Simulation summary

Within ωB97M-V//ωB97X-D3(BJ), the reaction InH2(g) + e⁻ → InH⁺(g) + H⁻(g) + e⁻ (remark: not checked against measurements) is found to have a thermochemical threshold energy at 0 K of 8.71 eV.

the EI fragmentation pathway IrF + e⁻ → Ir⁺ + F + 2e⁻ (gas phase) was studied in ωB97M-V//ωB97X-D3(BJ) (remark: not checked against measurements; unsure, as CCSD(T) disagrees; includes a large, rough spin-orbit shift; a ground state's spin is unsure), where its thermochemical threshold energy at 0 K equals 13.04 eV.

gas-phase NCO⁺ formation via e⁻ + Mg(NCO)2 → Mg(NCO) + NCO⁺ + 2e⁻ was studied in B2GP-PLYP-D3(BJ)//ωB97X-D3(BJ) (remark: not checked against measurements), where its thermochemical threshold energy at 0 K equals 16.53 eV.

Within ωB97M-V//ωB97X-D3(BJ), the gas-phase dissociative electron attachment e⁻ + InMe(OiPr) → In(OiPr)⁻ + CH3 (remark: not checked against measurements) is found to have a thermochemical threshold energy at 0 K of 0.49 eV.

the gas-phase dissociative electron attachment e⁻ + SiMe2Cl → SiMe2⁻ + Cl was studied in B2GP-PLYP-D3(BJ)//ωB97X-D3(BJ) (remark: not checked against measurements), where its thermochemical threshold energy at 0 K equals 3.40 eV.

Within r²SCAN-D4//ωB97X-D3(BJ), the reaction SiClBrI(g) + e⁻ → SiClBr⁺(g) + I⁻(g) + e⁻ (remark: not checked against measurements) is found to have a thermochemical threshold energy at 0 K of 7.86 eV.

the gas-phase dissociative ionization e⁻ + BCl2(SMe) → BCl2⁺ + SMe + 2 e⁻ was studied in r²SCAN-D4//ωB97X-D3(BJ) (remark: not checked against measurements), where its thermochemical threshold energy at 0 K equals 11.70 eV.

Within PBE0-D3(BJ)//ωB97X-D3(BJ), dissociative electron attachment to gas-phase FeH2(CO)2 producing FeH2(CO)⁻ and CO (remark: not checked against measurements) is found to have a thermochemical threshold energy at 0 K of -0.26 eV.

the gas-phase dissociative electron attachment e⁻ + MoF5(NHtBu) → MoF5⁻ + NHtBu was studied in PBE0-D3(BJ)//ωB97X-D3(BJ) (remark: not checked against measurements), where its thermochemical threshold energy at 0 K equals -1.07 eV.

the gas-phase dissociative ionization e⁻ + CF3CHO → CF2CHO + F⁺ + 2 e⁻ (parent molecule: trifluoroacetaldehyde) was studied in r²SCAN-D4//ωB97X-D3(BJ), where its thermochemical threshold energy at 0 K equals 22.11 eV.

Within PBE0-D3(BJ)//ωB97X-D3(BJ), the gas-phase dissociative ionization e⁻ + SiBr(OMe)2 → SiBr(OMe) + OCH3⁺ (rearranged) + 2 e⁻ (remark: not checked against measurements) is found to have a thermochemical threshold energy at 0 K of 10.19 eV.

Within CCSD(T)//ωB97X-D3(BJ), the gas-phase dissociative electron attachment e⁻ + LaCl2(SH) → LaCl(SH) + Cl⁻ (remark: not checked against measurements) is found to have a thermochemical threshold energy at 0 K of 1.78 eV.

the gas-phase ion-pair formation e⁻ + TiF4(SMe2) → TiF4⁻ + Me2S⁺ + e⁻ was studied in PBE0-D3(BJ)//ωB97X-D3(BJ) (remark: not checked against measurements), where its thermochemical threshold energy at 0 K equals 7.41 eV.

Within CCSD(T)//ωB97X-D3(BJ), the process SnClBr3(g) + e⁻ → SnBr3(g) + Cl⁺(g) + 2e⁻ (remark: not checked against measurements) is found to have a thermochemical threshold energy at 0 K of 16.40 eV.

the gas-phase dissociative electron attachment e⁻ + Cu(OMe)2 → Cu(OMe) + OCH3⁻ was studied in r²SCAN-D4//ωB97X-D3(BJ) (remark: not checked against measurements; the double hybrid and the other functionals disagree), where its thermochemical threshold energy at 0 K equals 1.63 eV.

the gas-phase dissociative ionization e⁻ + Hf(SiH3)(OMe)3 → Hf(SiH3)(OMe)2 + OCH3⁺ (rearranged) + 2 e⁻ was studied in B2GP-PLYP-D3(BJ)//ωB97X-D3(BJ) (remark: not checked against measurements), where its thermochemical threshold energy at 0 K equals 12.72 eV.